First-principles data

compound; symmetry; system; theory; calculated gap between filled and empty levels [eV]; net spin moment of the cell [μB]; largest spin moment on one atom [μB]
ordered In0.8Ga0.2N; I-4; C incorporated on the N sublattice (CN) (next to 4 In), site fraction 1/15; HSE06; 0.000; 1; 0.249